DFT results

r2SCAN with HSE06 band edges run on Be2GeSiAs4 (I-4), Ge vacancy (VGe) finished: (+/0) donor level above the valence band = 0.37 eV, (+/0) donor level below the conduction band = 0.89 eV, (0/2-) transition level above the valence band = 1.12 eV, (0/2-) transition level below the conduction band = 0.13 eV
r2SCAN meta-GGA run on Tb3Si2S8I (C2/c), (110) surface, ending in I over Tb, from the bulk band edges (remark: 4f levels left out) finished: electron affinity χ = 3.77 eV
r2SCAN+rVV10 run on cotunnite-type PbBr2 (Pnma), (100) surface, ending in Br over Br and Pb finished: outward displacement of the outermost Br atoms relative to the slab centre = -0.22 angstrom
r2SCAN+rVV10 with HSE06 band edges run on BaSnS3 (Pnma), Sn on Ba's site, in the growth that favours it most (remark: further charges may be stable) finished: defect formation energy ΔHD,q (q = 0, EF = EV) = 0.06 eV
r2SCAN meta-GGA run on TlBF4 (101) surface (Pnma), terminated by Tl over 2 F finished: outward displacement of the outermost Tl atoms relative to the slab centre = -0.36 angstrom
HSE06 hybrid DFT run on alpha-SrCN2, Sr interstitial (Sr_{i}) (remark: further charges may be stable) finished: (2+/+) double donor level above the valence band = 3.13 eV, (2+/+) double donor level below the conduction band = 1.71 eV, (+/0) donor level above the valence band = 3.56 eV, (+/0) donor level below the conduction band = 1.28 eV
r2SCAN meta-GGA run on Ba2InSn (001) surface (P2_1/m), terminated by Ba over In finished: surface energy = 0.58 J m-2
HSE06 hybrid DFT run on A-type La2O3, La-site Ta (TaLa) (remark: further charges may be stable) finished: (2+/0) transition level above the valence band = 4.28 eV, (2+/0) transition level below the conduction band = 1.00 eV, (0/2-) transition level above the valence band = 4.71 eV, (0/2-) transition level below the conduction band = 0.57 eV, (2-/3-) triple acceptor level above the valence band = 4.76 eV, (2-/3-) triple acceptor level below the conduction band = 0.52 eV
HSE06 hybrid DFT run on ordered Ga0.5Al1.5O3 (10-14) surface (R-3), terminated by 4 O over GaAl3, from the bulk band edges finished: electron affinity χ = 1.10 eV
HSE06 hybrid DFT run on Ba2V2O7 (11-1) surface (C2/m), terminated by 2 O over V, from the bulk band edges finished: electron affinity χ = 2.96 eV
HSE06 hybrid DFT run on In2Se2S (I4_1md), Se interstitial (Se_{i}) finished: (2+/0) transition level above the valence band = 0.26 eV, (2+/0) transition level below the conduction band = 2.09 eV, (0/2-) transition level above the valence band = 2.00 eV, (0/2-) transition level below the conduction band = 0.35 eV
r2SCAN with HSE06 band edges run on Cu2Al2SeS3 (C2), F on S's site, site 4c at 0.25 0.27 0.74 finished: (+/-) transition level above the valence band = 2.07 eV, (+/-) transition level below the conduction band = 0.78 eV
r2SCAN meta-GGA run on Ni2Fe3Sn(PO4)6 (10-14) surface (R3), terminated by 2 O over Fe2O2 and, on the other side, terminated by 2 O over FeSnO2 finished: mean surface energy γ = 0.61 J m-2, tensile surface stress averaged over both faces and all in-plane directions = 1.4 N/m
r2SCAN with HSE06 band edges run on GaAl2As3 (Cc), Ga-site Mg (MgGa) finished: (0/-) acceptor level above the valence band = 0.05 eV, (0/-) acceptor level below the conduction band = 2.03 eV
r2SCAN with HSE06 band edges run on HoCuS2 (Pnma), S vacancy (VS), 4c site (0.3, 0.25, 0.26) (remark: further charges may be stable) finished: 0–0 transition energy for hole capture starting from charge state +1 = 1.40 eV, Franck-Condon shift dFC for capture of a hole by a center of charge +1 = 0.72 eV, avg. phonon energy (h⁺ capture at q = +1) = 17 meV, lower bound on the Huang–Rhys factor S for hole capture in charge state +1 = 41.7, classical energy barrier for hole capture by multiphonon emission at charge +1 = 0.16 eV, emission maximum assuming radiative hole capture by a center of charge +1 = 0.68 eV
r2SCAN meta-GGA run on Hg2SnSiP4 (101) surface (I-4), terminated by a half-occupied layer of P over Hg, P and Sn, from the bulk band edges finished: electron affinity χ = 4.09 eV
r2SCAN meta-GGA run on RuIn3 (001) surface (P4_2/mnm), terminated by In over In, from the bulk band edges finished: electron affinity χ = 3.50 eV
r2SCAN meta-GGA run on HfZrO4 (Pc), Al on Hf's site next to Ta on Hf's site, an ordered alloy (remark: some electrons of Al_Hf–Ta_Hf(-4) may be the host's own; Al_Hf–Ta_Hf(-4) may not be converged; some electrons of Al_Hf–Ta_Hf(-5) may be the host's own; Al_Hf–Ta_Hf(-5) may not be converged) finished: (4-/5-) transition level above the valence band = 4.61 eV
HSE06 hybrid DFT run on Ag2Ga2Se3S (C2), F on S's site finished: (+/-) transition level above the valence band = 1.41 eV, (+/-) transition level below the conduction band = 0.23 eV
r2SCAN meta-GGA run on Y10IrAl3 (P63/mmc), neutral Al vacancy, Al-rich finished: unrelaxed defect formation energy = 2.29 eV
r2SCAN with HSE06 band edges run on beta-Ga2O3 (C2/m), Ga-site La (LaGa), Wyckoff position 4i (0.34, 0, 0.19), at the chemical potential limit that most favours the defect finished: defect formation energy at mid-gap = 2.46 eV
HSE06 hybrid DFT run on GaN, Al-H pair (Al_{Ga}–H_{i}) (remark: shallow levels aren't counted) finished: highest stable charge state = 1 e, lowest charge at which the defect is stable = -1 e
r2SCAN+U run on CuNiF4 (001) surface (P2_1/c), terminated by F over F and CuNi finished: outward displacement of the outermost F atoms relative to the slab centre = -0.12 angstrom
r2SCAN meta-GGA run on BaAg (001) surface (Pnma), terminated by Ba over Ag finished: E_vac − EF = 2.36 eV
r2SCAN+rVV10 run on Sb2Te2S (R-3m) finished: formation energy = -0.19 eV per atom
HSE06 hybrid DFT run on bixbyite In2O3 (Ia-3), Ge-W pair (GeIn–WIn) (remark: shallow levels aren't counted) finished: highest stable charge state = 4 e, lowest charge at which the defect is stable = 2 e
r2SCAN+rVV10 with HSE06 band edges run on La2MgZnTe5 (Cmc2_1), Te vacancy (VTe), Wyck. 4a, frac. coords. 0 0.29 0.02 (remark: further charges may be stable) finished: 0–0 transition energy for hole capture starting from charge state +1 = 1.03 eV, Franck-Condon shift dFC for capture of a hole by a center of charge +1 = 0.30 eV, avg. phonon energy (h⁺ capture at q = +1) = 16 meV, lower bound on the Huang–Rhys factor S for hole capture in charge state +1 = 18.6, classical energy barrier for hole capture by multiphonon emission at charge +1 = 0.44 eV, emission maximum assuming radiative hole capture by a center of charge +1 = 0.73 eV
r2SCAN with HSE06 band edges run on MgO, Pt interstitial (Pt_{i}) (remark: further charges may be stable) finished: PL FWHM (300 K, electron capture, initial charge +1) = 0.78 eV
r2SCAN meta-GGA run on Sc2Cr3Si4 (001) surface (P4_12_12), terminated by a half-occupied layer of Cr over Sc finished: mean in-plane tensile surface stress = 0.3 N/m
CCSD(T) embedded in RPA+ run on β-Si3N4, C_{i} migration, q = -2 (remark: this method missed its lab check) finished: migration energy along the [0 0 1] direction = 1.72 eV
HSE06 hybrid DFT run on alpha-Al2O3 (R-3c), C-H pair (C_{Al}–H_{i}) (remark: C_Al–H_i(-2) has rearranged away from the named sites) finished: (0/2-) transition level above the valence band = 5.67 eV, (0/2-) transition level below the conduction band = 2.44 eV
HSE06 hybrid DFT run on ScAlCO (P6_3mc), O-site F (FO) finished: (+/0) donor level above the valence band = 2.15 eV, (+/0) donor level below the conduction band = 0.02 eV